Formula, System, Method, Remark, Result
amorphous In-Ga mixed oxide with a molar In-to-Ga ratio of 1:1, "O atom (bonded to 3 In at 2.04 to 2.10 Å), defect-free, quenched sample 6", LAK on r²SCAN geometries, such values missed their lab check; a learned potential made the glass, quadrupole coupling C_Q of ¹⁷O 4.65 MHz
amorphous Ga-Zn oxide (Ga:Zn = 1:2), "O atom (bonded to 4 Zn; 2.69 Å from the defect) at interstitial H (charge -1; as a hydroxyl; nearest metals Zn at 2.4 Å, Zn at 2.5 Å, Zn at 2.6 Å, Zn at 2.6 Å and Ga at 3.2 Å)", r²SCAN, "such values missed their lab check; a learned potential made the glass; metals trap two of the electrons, and in HSE06 such forms are almost never as stable as charge +1; includes a lasting rearrangement of the glass; the sign means little, as η is near 1", quadrupole coupling C_Q of ¹⁷O 2.85 MHz; field-gradient asymmetry η 0.99
amorphous In-Zn mixed oxide with a molar In-to-Zn ratio of 5:1, "O atom (bonded to 3 In and 1 Zn; 3.11 Å from the defect) at an O vacancy (charge 0; the missing O was bonded to 3 In; nearest metals In at 1.6 Å, In at 1.9 Å, In at 2.1 Å, In at 3.6 Å and In at 3.6 Å)", LAK on r²SCAN geometries, "such values missed their lab check; a learned potential made the glass; the sign means little, as η is near 1", quadrupole coupling C_Q of ¹⁷O 2.22 MHz
amorphous Ga-Zn mixed oxide with a molar Ga-to-Zn ratio of 2:1, "O atom (bonded to 2 Ga and 1 Zn; 3.98 Å from the defect) at an O vacancy (charge 0; the missing O was bonded to 2 Ga and 1 Zn; nearest metals Ga at 1.2 Å, Ga at 1.5 Å, Zn at 2.7 Å, Ga at 3.5 Å and Zn at 3.6 Å)", LAK on r²SCAN geometries, such values missed their lab check; a learned potential made the glass; includes a lasting rearrangement of the glass, quadrupole coupling C_Q of ¹⁷O 5.52 MHz
amorphous In-Ga-Zn-O (In:Ga:Zn = 3:2:1), "O atom (bonded to 2 Ga and 1 Zn; to 1 In, 2 Ga and 1 Zn without the defect; 3.46 Å from the defect) at interstitial H (charge -1; as a hydroxyl; nearest metals Ga at 2.5 Å, In at 2.6 Å, Zn at 2.6 Å, Zn at 3.0 Å and In at 3.1 Å)", HSE06 on r²SCAN geometries, "such values missed their lab check; a learned potential made the glass; it may ionize in a larger cell; metals trap two of the electrons, and in HSE06 such forms are almost never as stable as charge +1; includes a lasting rearrangement of the glass", quadrupole coupling C_Q of ¹⁷O 3.47 MHz
amorphous In-Ga-Zn-O (In:Ga:Zn = 3:1:1), "O atom (bonded to 1 In, 1 Ga and 1 Zn; 3.96 Å from the defect) at an O vacancy holding one H (charge +1; as H on metal; the missing O was bonded to 3 In; nearest metals In at 2.0 Å, In at 2.1 Å, In at 2.3 Å, Zn at 2.8 Å and Ga at 3.3 Å)", r²SCAN, such values missed their lab check; a learned potential made the glass; includes a lasting rearrangement of the glass, quadrupole coupling C_Q of ¹⁷O 5.20 MHz; field-gradient asymmetry η 0.31
glassy In2O3, "O atom (bonded to 4 In; 3.09 Å from the defect) at an O vacancy with one H 3.8 Å away (charge -1; as H on metal; the missing O was bonded to 3 In; the metals nearest to the vacant site are In at 1.8 Å, In at 1.9 Å, In at 2.2 Å, In at 3.5 Å and In at 3.5 Å)", LAK on r²SCAN geometries, "such values missed their lab check; a learned potential made the glass; it may ionize in a larger cell; metals trap two of the electrons, and in HSE06 such forms are almost never as stable as charge +1", quadrupole coupling C_Q of ¹⁷O -1.98 MHz
amorphous In-Zn oxide (In:Zn = 2:1), "O atom (bonded to 3 In and 1 Zn; 2.79 Å from the defect) at an O vacancy holding two H (charge 0; as two H on metals; the missing O was bonded to 4 In; nearest metals In at 1.9 Å, In at 2.1 Å, In at 2.4 Å, In at 2.6 Å and In at 3.4 Å)", r²SCAN, such values missed their lab check; a learned potential made the glass, quadrupole coupling C_Q of ¹⁷O -2.45 MHz; field-gradient asymmetry η 0.53
amorphous In-Ga mixed oxide with a molar In-to-Ga ratio of 1:5, "O atom (bonded to 3 Ga; 3.39 Å from the defect) at interstitial H (charge -1; as a hydroxyl; nearest metals Ga at 2.5 Å, Ga at 2.5 Å, Ga at 2.6 Å, Ga at 2.6 Å and Ga at 3.0 Å)", r²SCAN, "such values missed their lab check; a learned potential made the glass; metals trap two of the electrons, and in HSE06 such forms are almost never as stable as charge +1", quadrupole coupling C_Q of ¹⁷O 6.05 MHz; field-gradient asymmetry η 0.14
amorphous In-Ga-Zn oxide (In:Ga:Zn = 2:3:1), "O atom (bonded to 1 In and 2 Ga; 2.69 Å from the defect) at an O vacancy with one H 3.0 Å away (charge -1; as H on metal; the missing O was bonded to 2 Ga and 1 Zn; the metals nearest to the vacant site are Zn at 1.8 Å, In at 2.0 Å, In at 2.5 Å, Ga at 3.3 Å and Ga at 3.5 Å)", r²SCAN, "such values missed their lab check; a learned potential made the glass; metals trap two of the electrons, and in HSE06 such forms are almost never as stable as charge +1; includes a lasting rearrangement of the glass", quadrupole coupling C_Q of ¹⁷O 5.32 MHz; field-gradient asymmetry η 0.35
amorphous In-Ga-Zn-O (In:Ga:Zn = 2:1:1), "O atom (bonded to 2 In, 1 Ga and 1 Zn; 3.25 Å from the defect) at an O vacancy (charge 0; the missing O was bonded to 1 In, 2 Ga and 1 Zn; nearest metals Ga at 1.6 Å, Ga at 1.6 Å, In at 2.2 Å, Zn at 2.4 Å and In at 3.7 Å)", HSE06 on r²SCAN geometries, such values missed their lab check; a learned potential made the glass, quadrupole coupling C_Q of ¹⁷O -1.90 MHz
amorphous In-Ga-Zn-O (In:Ga:Zn = 2:1:2), "O atom (bonded to 2 In, 1 Ga and 1 Zn; 3.18 Å from the defect) at interstitial H (charge -1; as H on metal; nearest metals Zn at 1.7 Å, Ga at 2.0 Å, Zn at 2.0 Å, Ga at 3.1 Å and Zn at 3.2 Å)", r²SCAN, such values missed their lab check; a learned potential made the glass; usually not the lowest form at this charge, quadrupole coupling C_Q of ¹⁷O 3.61 MHz; field-gradient asymmetry η 0.59
amorphous Ga-Zn mixed oxide with a molar Ga-to-Zn ratio of 5:1, "O atom (bonded to 2 Ga and 1 Zn; 3.32 Å from the defect) at an O vacancy (charge +2; the missing O was bonded to 3 Ga and 1 Zn; nearest metals Ga at 1.9 Å, Ga at 2.3 Å, Zn at 2.5 Å, Ga at 2.8 Å and Ga at 3.0 Å)", LAK on r²SCAN geometries, such values missed their lab check; a learned potential made the glass; includes a lasting rearrangement of the glass, quadrupole coupling C_Q of ¹⁷O 5.06 MHz
amorphous In-Zn mixed oxide with a molar In-to-Zn ratio of 1:2, "O atom (bonded to 2 In and 2 Zn; 3.58 Å from the defect) at an O vacancy holding one H (charge +1; as H on metal; the missing O was bonded to 1 In and 3 Zn; nearest metals Zn at 1.9 Å, Zn at 2.0 Å, In at 2.3 Å, Zn at 2.6 Å and Zn at 3.4 Å)", LAK on r²SCAN geometries, such values missed their lab check; a learned potential made the glass, quadrupole coupling C_Q of ¹⁷O -3.53 MHz
amorphous In-Ga-Zn-O (In:Ga:Zn = 4:1:1), "O atom (bonded to 3 In at 2.07 to 2.25 Å), defect-free, quenched sample 6", LAK on r²SCAN geometries, "such values missed their lab check; a learned potential made the glass; the sign means little, as η is near 1", quadrupole coupling C_Q of ¹⁷O 2.82 MHz
amorphous In-Ga-Zn-O (In:Ga:Zn = 2:1:3), "O atom (of a hydroxyl; neighbours Ga at 1.94 Å (which has 4 O), Zn at 2.03 Å (4 O), Zn at 2.28 Å (5 O); H at 0.986 Å; 0.99 Å from the defect) at interstitial H (charge -1; as a hydroxyl; nearest metals Zn at 2.4 Å, Ga at 2.4 Å, Zn at 2.4 Å, Zn at 2.7 Å and Ga at 3.1 Å)", LAK on r²SCAN geometries, "such values missed their lab check; a learned potential made the glass; it may ionize in a larger cell; metals trap two of the electrons, and in HSE06 such forms are almost never as stable as charge +1", quadrupole coupling C_Q of ¹⁷O -5.41 MHz; field-gradient asymmetry η 0.43
amorphous In-Zn oxide (In:Zn = 1:1), "O atom (bonded to 2 In and 2 Zn; 3.88 Å from the defect) at an O vacancy (charge +2; the missing O was bonded to 2 In and 2 Zn; nearest metals Zn at 2.4 Å, In at 2.5 Å, Zn at 2.7 Å, In at 2.8 Å and Zn at 2.9 Å)", HSE06 on r²SCAN geometries, such values missed their lab check; a learned potential made the glass, quadrupole coupling C_Q of ¹⁷O -3.13 MHz
amorphous In-Ga-Zn-O (In:Ga:Zn = 1:1:4), "O atom (bonded to 4 Zn; 3.00 Å from the defect) at an O vacancy with one H 3.0 Å away (charge -1; as H on metal; the missing O was bonded to 1 In and 2 Zn; the metals nearest to the vacant site are In at 1.5 Å, Zn at 1.7 Å, Zn at 2.6 Å, Ga at 3.1 Å and Zn at 3.1 Å)", r²SCAN, "such values missed their lab check; a learned potential made the glass; metals trap two of the electrons, and in HSE06 such forms are almost never as stable as charge +1", quadrupole coupling C_Q of ¹⁷O -1.87 MHz; field-gradient asymmetry η 0.54
amorphous Ga-Zn oxide (Ga:Zn = 1:1), "O atom (bonded to 2 Ga and 1 Zn; 3.18 Å from the defect) at an O vacancy holding one H (charge -1; as H on metal; the missing O was bonded to 1 Ga and 3 Zn; nearest metals Zn at 1.7 Å, Zn at 1.9 Å, Ga at 2.2 Å, Zn at 2.6 Å and Ga at 3.2 Å)", r²SCAN, such values missed their lab check; a learned potential made the glass; metals trap two of the electrons, quadrupole coupling C_Q of ¹⁷O 5.23 MHz; field-gradient asymmetry η 0.64
amorphous In-Ga-Zn-O (In:Ga:Zn = 1:3:2), "O atom (bonded to 1 In, 1 Ga and 2 Zn at 1.86 to 2.26 Å), defect-free, quenched sample 8", r²SCAN with semicore states, such values missed their lab check; a learned potential made the glass, quadrupole coupling C_Q of ¹⁷O -2.57 MHz
amorphous In-Ga mixed oxide with a molar In-to-Ga ratio of 2:1, "O atom (bonded to 1 In and 2 Ga; to 2 In and 2 Ga without the defect; 2.83 Å from the defect) at an O vacancy (charge +2; the missing O was bonded to 2 In and 1 Ga; nearest metals Ga at 2.6 Å, In at 2.6 Å, In at 2.8 Å, In at 3.2 Å and In at 3.4 Å)", LAK on r²SCAN geometries, such values missed their lab check; a learned potential made the glass; includes a lasting rearrangement of the glass, quadrupole coupling C_Q of ¹⁷O 5.20 MHz
amorphous In-Ga mixed oxide with a molar In-to-Ga ratio of 1:2, "O atom (bonded to 2 In and 2 Ga; 3.41 Å from the defect) at an O vacancy (charge +2; the missing O was bonded to 1 In and 2 Ga; nearest metals Ga at 2.1 Å, Ga at 2.4 Å, Ga at 2.8 Å, In at 3.2 Å and Ga at 3.4 Å)", r²SCAN, such values missed their lab check; a learned potential made the glass; includes a lasting rearrangement of the glass, quadrupole coupling C_Q of ¹⁷O -3.29 MHz; field-gradient asymmetry η 0.58
glassy Ga2O3, "O atom (bonded to 3 Ga; 3.70 Å from the defect) at an O vacancy (charge 0; the missing O was bonded to 2 Ga; nearest metals Ga at 1.4 Å, Ga at 1.6 Å, Ga at 2.7 Å, Ga at 3.6 Å and Ga at 3.6 Å)", LAK on r²SCAN geometries, such values missed their lab check; a learned potential made the glass, quadrupole coupling C_Q of ¹⁷O 5.15 MHz
"a-InGaZnO4 (low density, 5.24 g/cc)", "O atom (bonded to 2 In and 1 Zn; 2.90 Å from the defect) at an O vacancy with one H 2.5 Å away (charge -1; as H on metal; the missing O was bonded to 2 In and 2 Zn; the metals nearest to the vacant site are In at 1.7 Å, Zn at 1.8 Å, In at 2.1 Å, Zn at 2.3 Å and Ga at 3.4 Å)", r²SCAN, "such values missed their lab check; a learned potential made the glass; it may ionize in a larger cell; metals trap two of the electrons, and in HSE06 such forms are almost never as stable as charge +1", quadrupole coupling C_Q of ¹⁷O 5.84 MHz; field-gradient asymmetry η 0.04